Compound & Space group & Method & Result \\
\hline
triclinic cesium rubidium yttrium fluoride (Cs₂RbYF₆) & P1̄, triclinic & r2SCAN shifted to the HSE06 gap & n(0) 1.47; high-frequency dielectric constant 2.15; n(589 nm) 1.47; long-wavelength Δn 0.002; optical anisotropy Δn (589 nm) 0.002; Abbe coefficient 87 \\
La3Al4Si6 & P-3m1 & DFT (r2SCAN) & theoretical energy band gap 0.00 eV \\
triclinic C₂₆H₂₂N₂O₁₀S₂ & P1̄, triclinic & hybrid DFT (HSE06) & theoretical energy band gap 3.32 eV \\
YPd4Sn & Pbam & DFT (r2SCAN) & average volume per atom 18.4 A^3/atom \\
monoclinic scandium germanide (Sc₅Ge₂) & C2/c, monoclinic & DFT (r2SCAN) & largest local spin moment inside an integration sphere 0.30 μ_B \\
hexagonal intermetallic Mg₃Ni₂RhIn₃ & P6̄2m, hexagonal & DFT (r2SCAN) & Ni 3d PDOS at EF (states/eV/Ni atom) 0.63; Rh 4d PDOS at EF (states/eV/Rh atom) 0.40; In 5s PDOS at EF (states/eV/In atom) 0.092; In 5p PDOS at EF (states/eV/In atom) 0.45 \\
orthorhombic barium platinum bismuth arsenide (BaPtBiAs) & Cmcm, orthorhombic & r2SCAN+rVV10 & Ba-site Vzz 4.30 ×10²¹ V/m²; Ba quadrupolar asymmetry parameter ηQ 0.96; Ba quadrupolar coupling magnitude 24.6 MHz; highest Ba NQR frequency 14.0 MHz; Bi-site Vzz -39.7 ×10²¹ V/m²; Bi quadrupolar asymmetry parameter ηQ 0.17 \\
monoclinic sodium cadmium zinc oxide (Na₂CdZn₂O₄) & C2/m, monoclinic & hybrid DFT (HSE06) & theoretical energy band gap 2.39 eV \\
YBiO2F2 & P-4m2 & DFT (r2SCAN) & in-plane (ab) hole effective mass 4.0 mₑ; effective mass of holes in the c direction 0.76 mₑ \\
orthorhombic intermetallic Mg₂FeCuGa₄ & Amm2, orthorhombic & DFT (r2SCAN) & G 36.5 GPa; Young's modulus E 95.4 GPa; Poisson's ratio (μ) 0.31; density ρ 5.79 g/cm^3; bulk modulus of elasticity 82.9 GPa; Ranganathan–Ostoja-Starzewski anisotropy index 0.28 \\
Ca3Ru2Ge4 & C2/m & DFT (r2SCAN) & density of electronic states at εF 0.43 per eV per atom \\
Ce4PaO10 & I4/m & DFT (r2SCAN) & total DOS at the Fermi energy calculated with SOC 0.82 per eV per atom \\